{"formula": "isolated neutral P–Ag atom pair", "case": "lowest-energy electronic solution found, vs. two non-interacting atoms", "xc": "scalar-relativistic Hartree-Fock", "remark": "not checked against measurements", "two-body interaction energy at 0.25 Å separation [eV]": 7628.6, "two-body interaction energy at 0.3 Å separation [eV]": 5064.0, "two-body interaction energy at 0.35 Å separation [eV]": 3525.8, "two-body interaction energy at 0.4 Å separation [eV]": 2473.4, "two-body interaction energy at 0.45 Å separation [eV]": 1771.5, "two-body interaction energy at 0.5 Å separation [eV]": 1302.8}